Computed values

## SrAs2O6 in P63/mcm, (10-11) surface, 3.9 Å film
DFT (PBEsol) results
VBM depth below vacuum: 7.72 eV

## Al5 Mo1 Ti2 in P4/mmm
TM results
DOS within ~0.4 eV of E_F: 0.693 states/eV per atom

## Ba1 Br2 O6 in C2/c, neutral missing Br atom (v_Br), 36-atom cell, from the pure elements
DFT (PBEsol) results
defect formation enthalpy ΔH_f: 1.23 eV

## CeOs2Si2 in I4/mmm
DFT (r2SCAN) results
DOS within ~0.2 eV of E_F: 0.993 states/eV per atom